First-principles data

Calculations on Y2BrCl2 (C2/m, No. 12) with HSEsol yield an enthalpy of formation of -1.98 eV per atom.
Calculations on InBi2O4Cl (P4/mmm, No. 123) with r²SCAN+rVV10 yield an average volume per atom of 15.9 Å3/atom.
With HSEsol, we obtain for ZnAg2SiS4 (Pc, No. 7) a magnetic moment of 0.00 μB per atom.
Calculations on Ba(OH)Cl·2H2O (P4/nmm, No. 129) with r²SCAN+rVV10 yield an enthalpy of formation of -1.59 eV per atom. Experiment gives BaCl2Ba(OH)2(H2O)4 (phase not stated) a formation enthalpy of -3037.6 kJ/mol (298 K).
Calculations on Mn2HgCuO6 (C2/m, No. 12) with r2SCAN yield an enthalpy of formation of -1.40 eV per atom.
Calculations on NaPN2 (R-3m, No. 166) with HSE06 yield a calculated E_gap of 4.95 eV.
With PBE, we obtain for AlMnNi2 (Fm-3m, No. 225) an average volume per atom of 12.1 Å3/atom.
Calculations on RhTeCl (Pmmn, No. 59) with r²SCAN+D4 yield an average volume per atom of 23.4 Å3/atom.